First-principles data

Formula, System, Method, Remark, Adsorption energy E_ads (negative = exothermic) [eV]
SiHMe3 adsorbed on amorphous SiO2 with 4.1 OH per nm², "coverage 0.69 per nm², intact", ωB97M-V//r²SCAN+rVV10, "the same calculation in r2SCAN+rVV10 missed its lab check; one small patch, and a learned potential made the glass; the surface is metastable, as it has a lower form", -0.70